Calculated properties

DFT-r2SCAN gives Ge1 La2 S1 [I4₁/amd, #141] a compression modulus of 66 GPa. DFT-r2SCAN gives Cs2 F4 Mg1 [I4/mmm, #139] a V/N of 18.4 Å³/atom. r2SCAN+rVV10 gives Nb3 S6 V1 [P6₃22, #182] a theoretical density of 4.94 g/cm3, a signed distance to the hull of all other phases (positive above) of -52 meV atom⁻¹, an E_coh per atom of 5.80 eV atom⁻¹ and a N(EF) of 0.03 per eV per atom. DFT-PBEsol predicts that a neutral Tb-site vacancy in Hg1 Ir2 Tb2 [C2/c, #15] (Tb-rich) has a ΔEf of 4.06 eV. B3LYP predicts that Cu1 O24 Pb7 Zr8 [P1, #1] has a V/N of 15.1 Å³/atom. DFT-HSE06 gives potassium plumbite [P1̄, #2] a calculated minimum direct energy gap of 2.73 eV and a calculated fundamental gap including spin–orbit effects of 2.72 eV. RPA, on RPBE's structures predicts that the (100) surface plane of Al2 Nb3 [P4/mbm, #127] has an E_ads^RPA(CO) of -2.57 eV. a search for surface states (r2SCAN+rVV10) predicts that Ag2HgSiTeSe3 [Cm] (remark: may differ on a face or cut of like energy; a learned potential puts a cut that couldn't be used 0.08 J/m² lower; a narrow gap among heavy atoms, without spin-orbit coupling) has a calculated surface electronic gap from a semilocal exchange-correlation functional of 0.30 eV. an optimally tuned hybrid with spin-orbit coupling gives K1 Sb1 Se2 [P1̄, #2] a calculated bandgap of 2.39 eV. r2SCAN+rVV10 gives the (0001) surface plane of Bi2 In1 Se4 [R3̄m, #166] a work function Φ of 4.91 eV. RPBE gives the (110) surface plane of beta-molybdenum digermanide an E_ads of CO (RPBE) of -1.69 eV. DFT-r2SCAN predicts that O1 S2 Y2 [P2₁/c, #14] has a net magnetic moment μ of 0.00 μB/atom. DFT-r2SCAN gives the (112) surface plane of Pd3 Se1 [Cmcm, #63] a work function Φ of 5.09 eV. DD-r2SCANH with spin-orbit coupling gives Al1 Cu1 Ge1 Se4 [I4̄, #82] a DD-r²SCANH Eg(min. direct) − Eg(fundamental) of 0.06 eV. DFT-r2SCAN predicts that the (210) surface plane of In1 Rh2 Te1 [P2₁/c, #14] has a work function Φ of 4.41 eV. r2SCAN+D4 predicts that thorium nitride iodide [R3̄m, #166] has a net magnetic moment μ of 0.00 μB/atom. DFT-r2SCAN predicts that Al1 Co2 Y2 [Immm, #71] (remark: the magnetic order is undecided) has a largest site-resolved magnetic moment of 1.49 Bohr magnetons, a μ_0M_s of 0.28 T, an unsigned degree of spin polarisation at EF of 18 % and an energy of the lowest non-ferromagnetic order relative to the ferromagnetic state of 3 meV per magnetic atom. DFT-r2SCAN predicts that Sr8Hf8O23(CO) [Pm] (no spin) has a V/N of 13.6 Å³/atom. QSGW gives CdIn2GeN4 [I-42m] a minimum direct band gap (QSGW) of 1.79 eV. r2SCAN+rVV10 gives B1 Lu1 Ni4 [P6/mmm, #191] a formation enthalpy of -0.49 eV atom⁻¹. DFT-r2SCAN predicts that the (211) surface plane of Mg15 Ni1 S16 [Im3̄m, #229] has an E_surf of 1.16 J/m2. RPBE gives the (112̄0) surface plane of Al3 Fe7 [R3̄m, #166] (slab: large) an E_ads of COOH (RPBE) of -0.90 eV, an E_ads of HCOO (RPBE) of -1.41 eV and an E_ads(COOH) − E_ads(HCOO) (RPBE) of 0.502 eV. DFT-r2SCAN gives the (0001) surface of Zr6Ti4Al3Sb3 [P-62m] an E_surf of 1.51 J/m2. DFT-r2SCAN predicts that As1 Mg2 P3 Si2 [C2, #5] has a hydrogenic donor ionization energy ED of 47.1 meV, an aB* of a hydrogen-like donor of 14.8 Å and an effective static dielectric constant seen by a point charge of 10.3.